First-principles data

Ga single atom + V_S(top) in free-standing 1H-MoS2 monolayer / RPBE on r2SCAN+rVV10 geometries (remark: not checked against measurements) / energy barrier for penetration through the sheet from above, measured from the landing site 5.28 eV / energy barrier for penetration through the sheet from below, measured from the landing site 4.96 eV
amorphous In-Ga-Zn-O (In:Ga:Zn = 3:2:1), In atom (bonded to 6 O at 2.09 to 2.26 Å), sample 1, generated by quenching, no defect introduced / r2SCAN (remark: such values missed their lab check, which had only other elements; a learned potential made the glass) / ¹¹⁵In quadrupolar coupling constant C_Q -159 MHz / ηQ 0.26
gaseous InMeF(dmp)⁺, doublet, cation of: (3-dimethylaminopropyl)fluoro(methyl)indium / ωB97X-D3(BJ) / Hirshfeld atomic charge of In 0.70 e / Hirshfeld charge of the methyl ligand -0.02 e / Hirshfeld atomic charge of F -0.34 e / Hirshfeld charge on the 3-dimethylaminopropyl ligand 0.65 e / Hirshfeld spin population on the In atom 0.12 / CH3 spin population (Hirshfeld) 0.06
gas-phase dissociation GaF3(SMe2)⁺ (in loosely held pieces) → GaF2(SMe2)⁺ + F / ωB97M-V//ωB97X-D3(BJ) (remark: not checked against measurements) / dissociation energy (T = 0 K) 2.79 eV
Ti-doped m-ZrO2 (P21/c), 6.25 cat% Ti, lattice-matched to the polar phase's (111) plane under +1% biaxial strain, own minimum-energy orientation, cation disorder from a single Zr30Ti2O64 SQS / HSE06 on r2SCAN+rVV10 geometries (remark: not checked against measurements) / theoretical electronic band gap (counting any defect levels) 4.92 eV
cubic BN, point defect Si(i) / HSE06 (remark: a lower state may be missing; this method missed its lab check) / upper limit of the stable charge-state range 4 e
monoclinic HfO2, H(i)-W(Hf) complex, ground-state configuration in each charge state / HSE06 (remark: not checked against measurements) / (0/+1) level relative to the valence band maximum 3.46 eV / dε(+1/0)/dP, referenced to the VBM -10 meV/GPa / pressure dependence of the (+1/0) level depth below EC, d(EC − ET)/dP 11 meV/GPa
wurtzite AlN (space group P6_3mc), point defect Mg(i), charge +2, defect conc. 1E20 cm-3, w/o free-carrier scattering / HSE06 (partly with r2SCAN force constants) + T-matrix and Boltzmann transport (remark: the same calculation in r2SCAN missed its lab check on dopants that give free carriers; the defect's scattering is probably a little low) / in-plane (⊥ c) lattice thermal conductivity at 300 K 191 W m-1 K-1 / lattice thermal conductivity along the c axis at 300 K 168 W m-1 K-1
alpha-phase Al2O3 with a clean exposed (0001) plane, ordered monolayer of the phosphonic acid C8H19O3P (R-PO(OH)2 → RPO3H* + H*, R = octyl, H* on a surface anion), packing density 5.11 molecules/nm², 1 per supercell / rev-vdW-DF2 (remark: this kind of calculation missed its lab check; protons moved, so the layer isn't quite the equation's product; includes a rearrangement of the surface) / molecular layer thickness, taken as the vertical distance from the uncoated surface's top atom to the layer's top atom, H not counted 11.7 Å
ZnO (space group P63mc), I1 stacking fault on (0001), under 2% compressive biaxial strain in the plane, repeated every 51 Å / TASK on r2SCAN geometries (remark: not checked against measurements) / theoretical decrease in band gap 0.017 eV / valence band edge shift with respect to the perfect crystal 0.008 eV / conduction band offset relative to the perfect crystal (positive upward) -0.009 eV
amorphous In-Ga-Zn-O (In:Ga:Zn = 1:2:1), O atom (bonded to 2 Ga and 1 Zn at 1.82 to 1.99 Å), sample 2, generated by quenching, no defect introduced / HSE06 on r2SCAN geometries (remark: such values missed their lab check; a learned potential made the glass) / C_Q(¹⁷O) 5.58 MHz
bare NiAl(110) surface, surface Ni atom (bonded to 6 Al and 4 Ni, and to Br of the adsorbate; 0.2 Å below the adsorbate-free surface's top heavy atom; one of 2 alike) beside reacted HBr (split into Br (on Al and Ni) and H (on Ni)), 1.08 nm⁻² coverage / r2SCAN on r2SCAN+rVV10 geometries (remark: other products may be lower) / atoms-in-molecules (AIM) charge on Ni in the ground state -1.43 e / Bader charge on Ni in the core-hole state, including the charge of the hole -0.64 e